Simulation summary

FeCo₃N in Pm3̄m, uniaxial strain ε = +2.4% along [110]
functional: PET-OMat-S (machine-learned potential)
volume per atom: 10 Å³/atom